Computed values

Q: What does r2SCAN+rVV10 give for SrBi₂S₄ in Pnma, #62?
A: The 6s orbital population per Bi atom (occupied states) is 2.0, the centre of gravity of the occupied Bi 6s states with respect to the top of the valence band is -9.82 eV, the 6p orbital population per Bi atom (occupied states) is 2.1, the 3p orbital population per S atom (occupied states) is 4.9 and the centre of gravity of the occupied S 3p states with respect to the top of the valence band is -2.10 eV.

Task: estimate the r2SCAN+rVV10 result for Rb₃La₃PaSe₈ in R3̄m, #166.
Answer: 4p orbital population per Rb atom (occupied states) 6.0, centre of gravity of the occupied Rb 4p states with respect to the top of the valence band -11.79 eV, 5d orbital population per La atom (occupied states) 1.7, 4f orbital population per La atom (occupied states) 0.2, centre of gravity of the occupied La 4f states with respect to the top of the valence band -2.32 eV and 6d orbital population per Pa atom (occupied states) 2.4

Q: What does r2SCAN meta-GGA give for Ca₂CuNiN₂ in Pmmm, #47?
A: The 3d orbital population per Cu atom (occupied states) is 9.5, the band center ε_3d − E_F of occupied Cu states is -3.20 eV, the 3d orbital population per Ni atom (occupied states) is 8.7, the band center ε_3d − E_F of occupied Ni states is -2.16 eV, the 2p orbital population per N atom (occupied states) is 4.7 and the band center ε_2p − E_F of occupied N states is -3.69 eV.

Q: What does r2SCAN meta-GGA give for BaSr3Cu in Pm-3m?
A: The 5p orbital population per Ba atom (occupied states) is 6.0, the band center ε_5p − E_F of occupied Ba states is -14.90 eV, the 3d orbital population per Cu atom (occupied states) is 9.9 and the band center ε_3d − E_F of occupied Cu states is -3.02 eV.

Q: What does r2SCAN meta-GGA give for Sr₅CaZn₆ in Cmmm, #65?
A: The 3d orbital population per Zn atom (occupied states) is 10 and the band center ε_3d − E_F of occupied Zn states is -7.18 eV.

Q: What does r2SCAN meta-GGA give for NaCuO2 in C2/m?
A: The 3d orbital population per Cu atom (occupied states) is 9.0, the centre of gravity of the occupied Cu 3d states with respect to the top of the valence band is -3.02 eV, the 2p orbital population per O atom (occupied states) is 5.1 and the centre of gravity of the occupied O 2p states with respect to the top of the valence band is -2.70 eV.

Task: estimate the r2SCAN+rVV10 result for Cs8Bi2Te in Immm.
Answer: 5p orbital population per Cs atom (occupied states) 6.0, centre of gravity of the occupied Cs 5p states with respect to the top of the valence band -10.12 eV, 6s orbital population per Bi atom (occupied states) 1.8, centre of gravity of the occupied Bi 6s states with respect to the top of the valence band -8.86 eV, 6p orbital population per Bi atom (occupied states) 4.8 and centre of gravity of the occupied Bi 6p states with respect to the top of the valence band -0.37 eV

Task: estimate the r2SCAN meta-GGA result for Y₃RhZn in Fmmm, #69.
Answer: 4d orbital population per Y atom (occupied states) 2.2, band center ε_4d − E_F of occupied Y states -1.77 eV, 4d orbital population per Rh atom (occupied states) 8.4, band center ε_4d − E_F of occupied Rh states -2.76 eV, 3d orbital population per Zn atom (occupied states) 9.9 and band center ε_3d − E_F of occupied Zn states -7.12 eV

Q: What does r2SCAN+rVV10 give for SiAsPo₃ in R3̄, #148?
A: The 4s orbital population per As atom (occupied states) is 2.0, the band center ε_4s − E_F of occupied As states is -10.76 eV, the 4p orbital population per As atom (occupied states) is 3.1, the band center ε_4p − E_F of occupied As states is -3.90 eV, the 3p orbital population per Si atom (occupied states) is 2.6 and the 6p orbital population per Po atom (occupied states) is 4.1.

Task: estimate the r2SCAN meta-GGA result for Y₃Zr₂NbN₆ in C2/m, #12.
Answer: 2p orbital population per N atom (occupied states) 4.1 and band center ε_2p − E_F of occupied N states -4.50 eV

Task: estimate the r2SCAN+rVV10 result for Ba3Ce2PaP6 in C2/m.
Answer: 5p orbital population per Ba atom (occupied states) 6.0, band center ε_5p − E_F of occupied Ba states -13.11 eV, 5d orbital population per Ce atom (occupied states) 2.1, 4f orbital population per Ce atom (occupied states) 1.0, band center ε_4f − E_F of occupied Ce states -0.54 eV and 6d orbital population per Pa atom (occupied states) 3.0

Task: estimate the r2SCAN meta-GGA result for SrPdZnGa2 in I-4m2.
Answer: 4p orbital population per Ga atom (occupied states) 2.7 and band center ε_4p − E_F of occupied Ga states -2.52 eV

Q: What does r2SCAN meta-GGA give for GdFe₂B₂ in I4/mmm, #139?
A: The 5d orbital population per Gd atom (occupied states) is 2.2, the band center ε_5d − E_F of occupied Gd states is -3.14 eV, the 4f orbital population per Gd atom (occupied states) is 7.0, the band center ε_4f − E_F of occupied Gd states is -4.80 eV, the 3d orbital population per Fe atom (occupied states) is 6.7 and the band center ε_3d − E_F of occupied Fe states is -2.82 eV.

Task: estimate the r2SCAN meta-GGA result for YNiIrSi2 in I-4m2.
Answer: 4d orbital population per Y atom (occupied states) 2.2, band center ε_4d − E_F of occupied Y states -3.07 eV, 3d orbital population per Ni atom (occupied states) 8.8, band center ε_3d − E_F of occupied Ni states -2.62 eV, 5d orbital population per Ir atom (occupied states) 8.1 and band center ε_5d − E_F of occupied Ir states -3.81 eV

Q: What does r2SCAN+rVV10 give for PbSnGeBr₆ in P4₂nm, #102?
A: The 4s orbital population per Ge atom (occupied states) is 1.9, the centre of gravity of the occupied Ge 4s states with respect to the top of the valence band is -6.72 eV, the 4p orbital population per Ge atom (occupied states) is 1.6, the 4p orbital population per Br atom (occupied states) is 5.3 and the centre of gravity of the occupied Br 4p states with respect to the top of the valence band is -2.62 eV.

Task: estimate the r2SCAN meta-GGA result for LaAuOSe in Cmme, #67.
Answer: 5d orbital population per La atom (occupied states) 1.2, centre of gravity of the occupied La 5d states with respect to the top of the valence band -3.92 eV, 4f orbital population per La atom (occupied states) 0.2, centre of gravity of the occupied La 4f states with respect to the top of the valence band -3.11 eV, 5d orbital population per Au atom (occupied states) 9.6 and centre of gravity of the occupied Au 5d states with respect to the top of the valence band -3.95 eV